| Crystal | Space group | Case | Theory | Remark | Result |
|---|---|---|---|---|---|
| α-Li2O | - | scandium substitutional on lithium (Sc_Li), 1 out of 32 | rSCAN | - | net spin moment of the cell 2 μB; largest spin moment on one atom 0.554 μB |
| rhombohedral NiCr2TiO6 | R3 | neutral oxygen vacancy (V_O) (site 2 of 2), 40 atoms per supercell | r²SCAN | doubtful: the run may have ended in a false, metastable or unconverged electronic or spin state | net spin moment of the cell 18 μB; largest spin moment on one atom 2.915 μB |
| Sr2MnAsO6 | I4/m | H substituting for O (site 1 of 2), 1 in 24 | r²SCAN | doubtful: the cell isn't fully relaxed | net spin moment of the cell 17 μB; largest spin moment on one atom 3.687 μB |
| L12 Fe3Ge | - | ruthenium substitutional on iron (Ru_Fe), 1 out of 24 | r2SCAN+rVV10 | doubtful | net spin moment of the cell 60.57 μB |
| Mn2FeTaO6 | R3 | Cr substituting for Mn (site 1 of 2), 1 in 8 | GGA-PBEsol | - | net spin moment of the cell 17 μB; largest spin moment on one atom 3.998 μB |
| InMoO4F | C2/m | Ta substituting for Mo, 1 in 4 | TASK | - | net spin moment of the cell 1.006 μB; largest spin moment on one atom 0.643 μB |
| hexagonal RbLiCrO4 | P63 | zinc substitutional on lithium (Zn_Li), 1 out of 6 | DFT-LDA | - | net spin moment of the cell 1 μB; largest spin moment on one atom 0.224 μB |
| high-pressure delta-V2O5 | - | hafnium substitutional on vanadium (Hf_V), with 25% hafnium | GGA-PBEsol | - | net spin moment of the cell 1 μB; largest spin moment on one atom 0.413 μB |
| cubic Sr6N2BiSb | Fm-3m | neutral nitrogen vacancy (V_N), 30 atoms per supercell | GGA-PBEsol | doubtful | net spin moment of the cell 0.178 μB; largest spin moment on one atom 0.004 μB |
| trigonal MgZn7S7Se | P3m1 | nitrogen substitutional on sulfur (N_S) (site 6 of 7), 1 out of 21 | r2SCAN+D3(BJ)-ATM | doubtful | net spin moment of the cell 0.368 μB; largest spin moment on one atom 0.081 μB |
| monoclinic K2PuCl6 | C2/m | fluorine substitutional on chlorine (F_Cl) (2-fold site), 1 out of 24 | GGA-PBEsol | - | net spin moment of the cell 16 μB; largest spin moment on one atom 3.952 μB |
| In5AlP2As4 | P3m1 | neutral P vacancy (next to 4 In), 48-atom cell | GGA-PBEsol | doubtful: the moment doesn't fit the electron count, so bands are partly filled on this k-mesh | net spin moment of the cell 0.691 μB; largest spin moment on one atom 0.042 μB |
| monoclinic La2FeAlO6 | C2/m | cadmium substitutional on iron (Cd_Fe), 1 out of 4 | HSE | not the ground state; doubtful: two programs disagree under PBEsol | net spin moment of the cell 14 μB |
| tetragonal NiTa2O6 | P42/mnm | arsenic substitutional on nickel (As_Ni), 1 out of 4 | PBEsol+U | - | net spin moment of the cell 5.005 μB; largest spin moment on one atom 1.773 μB |
| GaAlAs2 | P3m1 | neutral Ga vacancy (site 1 of 3), 48-atom cell | GGA-PBEsol | doubtful: the moment doesn't fit the electron count, so bands are partly filled on this k-mesh | net spin moment of the cell 0.755 μB; largest spin moment on one atom 0.106 μB |
| K2NaIrH6 | Fm-3m | Ti substituting for Ir, 1 in 4 | r²SCAN | - | net spin moment of the cell 1 μB; largest spin moment on one atom 0.638 μB |
| monoclinic CaAl2O4 | P21/m | niobium substitutional on calcium (Nb_Ca), 1 out of 4 | r²SCAN | - | net spin moment of the cell 1 μB; largest spin moment on one atom 0.607 μB |
| trigonal Ga3Se2S | P3m1 | phosphorus substitutional on sulfur (P_S) (site 2 of 2), 1 out of 6 | HSE06+D3(BJ) | doubtful | net spin moment of the cell 1 μB |
| monoclinic Ba3V4O13 | C2/c | hydrogen substitutional on oxygen (H_O) (site 1 of 7), 1 out of 26 | GGA-PBEsol | - | net spin moment of the cell 1 μB; largest spin moment on one atom 0.307 μB |
| alpha-PbO2-type SnO2 | Pbcn | manganese substitutional on tin (Mn_Sn), with 12.5% manganese | MVS | - | net spin moment of the cell 2.999 μB; largest spin moment on one atom 2.998 μB |
| monoclinic Sc5GaN6 | C2/m | neutral scandium vacancy (V_Sc) (site 1 of 3), 36 atoms per supercell | GGA-PBEsol | doubtful | net spin moment of the cell 0.095 μB; largest spin moment on one atom 0.017 μB |
| MnGa | R-3m | Si substituting for Ga (site 1 of 3), 1 in 13 | GGA-PBEsol | doubtful | net spin moment of the cell 12.06 μB |
| orthorhombic Al4P2AsSb | Amm2 | neutral phosphorus vacancy (V_P), 48 atoms per supercell | HLE17 | doubtful | net spin moment of the cell 1.027 μB |
| rhombohedral Zn2CrAl3O8 | R-3m | cobalt substitutional on chromium (Co_Cr), 1 out of 4 | GGA-PBEsol | - | net spin moment of the cell 9 μB; largest spin moment on one atom 2.512 μB |
| Ca3Bi2Sb | P63/mcm | Ti substituting for Ca, 16.7% Ti | r²SCAN | doubtful | net spin moment of the cell 0.500 μB; largest spin moment on one atom 0.584 μB |
| tetragonal NaMgAsO4 | I-4 | silicon substitutional on arsenic (Si_As), 1 out of 5 | r2SCAN+rVV10 | - | net spin moment of the cell 1 μB; largest spin moment on one atom 0.211 μB |
| monoclinic TaVIr2Ge2 | Pm | neutral iridium vacancy (Vac_Ir) (site 6 of 8), 48 atoms per supercell | GGA-PBEsol | doubtful | net spin moment of the cell 0.464 μB; largest spin moment on one atom 0.205 μB |
| SiO2 | P212121 | Fe substituting for Si (site 2 of 2), 1 in 8 | GGA-PBEsol | - | net spin moment of the cell 4 μB; largest spin moment on one atom 2.869 μB |
| NpOSe | P4/nmm | Sb substituting for Se, 1 in 8 | HSE | - | net spin moment of the cell 25.7 μB; largest spin moment on one atom 2.990 μB |
| ZnTe | F-43m | Ge substituting for Te, 1 in 16 | DFT-LDA | doubtful | net spin moment of the cell 0.000 μB; largest spin moment on one atom 0.000 μB |
| HfSn3S8 | Pm | Nb substituting for Sn (site 2 of 3), 1 in 6 | rVV10 | doubtful | net spin moment of the cell 0.333 μB; largest spin moment on one atom 0.133 μB |
| GeAsSe | - | silicon substitutional on arsenic (Si_As) in a sheet, 1 out of 12 | r²SCAN | doubtful | net spin moment of the cell 0.500 μB; largest spin moment on one atom 0.039 μB |